Simulation summary

compound & space group & system & functional & remark & result & measured \\
\hline
P42/mnm TiO2(100) on R-3c Al2O3(01-12) & - & - & r2SCAN+rVV10 with HSE06 band edges & - & E_v(TiO2) - E_v(Al2O3) 0.382 eV; E_c(TiO2) - E_c(Al2O3) -4.44 eV & - \\
cubic iron(111) contact to cubic gallium arsenide (111)B, coincidence cell 3 & - & - & r2SCAN+rVV10 with HSE06 band edges & this method failed a lab check: a barrier's change between two metals on one substrate & Schottky barrier to the conduction band 0.704 eV; Schottky barrier to the valence band 0.602 eV & Fe on GaAs: Schottky barrier for electrons = 0.75 eV (single crystal, (100) face, n-type, clean surface, C/V), Schottky barrier for holes = 0.6 eV (p-type, I-V) \\
rhombohedral Ti8C5(0001) contact to trigonal MgO2H2(0001) & - & - & r2SCAN+rVV10 with HSE06 band edges & this method failed a lab check: a barrier's change between two metals on one substrate & Schottky barrier to the conduction band 1.22 eV; Schottky barrier to the valence band 5.33 eV & - \\
CaLuThB3N6 & P-1 & partner: Ag(001) & DFT-r2SCAN & - & r2SCAN work of adhesion to Ag(001) 0.82 J/m2 & - \\
orthorhombic germanium selenide (100) grown on cubic hafnium oxide (110) & - & - & r2SCAN+rVV10 & - & work per unit area to separate the interface into two free surfaces 0.752 J/m2; shortest nearest-neighbor distance across the interface 1.90 Å; interface dipole (ID) 1.06 eV & - \\
Pbcn FeAl3Si2(001) on I4/mcm TlInSe2(211) & - & - & r2SCAN+rVV10 & - & shortest nearest-neighbor distance across the interface 2.36 Å; interface dipole (ID) 0.603 eV & - \\
CaCu5-type ThIr5(0001) grown on zinc-blende aluminum antimonide (100), coincidence cell 3 & - & - & r2SCAN+rVV10 & this method failed a lab check: work of separation & work per unit area to separate the interface into two free surfaces 3.71 J/m2 & - \\
ZnO/Mg0.375Zn0.625O on GaN(10−10) & - & - & HSE06 + spin-orbit coupling & this method failed a lab check: barrier for holes & E_v(ZnO) - E_v(Mg0.375Zn0.625O) 0.374 eV & - \\
trigonal beryllium fluoride (10-10) grown on rhombohedral gallium oxide (10-11) & - & - & r2SCAN+rVV10 & - & work per unit area to separate the interface into two free surfaces 1.35 J/m2; shortest nearest-neighbor distance across the interface 1.58 Å; interface dipole (ID) 0.442 eV & - \\
fcc platinum(111) grown on fcc nickel(111), coincidence cell 2 & - & - & r2SCAN+rVV10 & - & work per unit area to separate the interface into two free surfaces 4.35 J/m2; shortest nearest-neighbor distance across the interface 2.41 Å; contact potential difference Φ(Pt) − Φ(Ni) 0.875 eV & - \\
hexagonal gallium(II) sulfide (0001)/cubic beryllium selenide (111)A stack & - & - & r2SCAN+rVV10 with HSE06 band edges & - & E_v(GaS) - E_v(BeSe) -1.36 eV; E_c(GaS) - E_c(BeSe) -2.42 eV & - \\
tetragonal germanium dioxide (101)/hexagonal boron nitride (0001) stack & - & - & r2SCAN+rVV10 with HSE06 band edges & - & E_v(GeO2) - E_v(BN) -2.16 eV; E_c(GeO2) - E_c(BN) -3.92 eV & - \\
Cr(110) on TiO2-ended SrTiO3(001) (cubic perovskite structure) & - & - & r2SCAN+rVV10 & - & metal–substrate distance 1.47 Å & - \\
rhombohedral PdCoO2(01-12) grown on hexagonal gallium nitride (0001)A & - & - & r2SCAN+rVV10 & this method failed a lab check: work of separation & work per unit area to separate the interface into two free surfaces 1.99 J/m2 & - \\
RaNdFe2O5 & P4/mmm, No. 123 & - & DFT-r2SCAN & - & volume per atom 13.5 A^3/atom & - \\
Tb on GaP(001) & - & - & r2SCAN with HSE06 band edges & this method failed a lab check: a barrier's change between two contacts on one III–V crystal; this method failed a lab check: a barrier's change between two nitrides or other such compounds on Si or Ge; 4f levels left out & Schottky barrier to the conduction band 1.20 eV; Schottky barrier to the valence band 1.03 eV & - \\